Computed values

We ran r2SCAN+rVV10 on an unsupported (0001) slab of corundum-type α-Al₂O₃ (space group R3̄c) containing 7 cation layers (indexed on a 4.8 × 4.8 × 13.0 Å cell, 2×2 cell, bare, doped with 1 Sc for Al per 78 Å² cell, dopants in the second cation layer) (remark: not checked against measurements) and found that its mean effective coordination number of Sc is 6.0, its mean bond length of Sc is 2.045 Å, its mean Bader charge of Sc is 2.08 e and its mean change in the bond vectors far from the dopants is 0.00 Å.
When a free-standing (-111) film of 6 cation layers cut from monoclinic (P21/c) Hf0.5Zr0.5O2 (Hf and Zr in alternate planes, bare, doped with 2 Sc for Hf and 1 O vacancy per 44 Å² cell, dopants in the outermost cation layer) is calculated with r2SCAN+rVV10 (remark: not checked against measurements), the mean effective coordination number of Sc is 5.3, the mean bond length of Sc is 2.107 Å, the mean Bader charge of Sc is 2.09 e, the shortest distance from Sc to Sc is 3.26 Å, the shortest distance from Sc to O vacancy is 2.25 Å and the mean change in the bond vectors far from the dopants is 0.00 Å.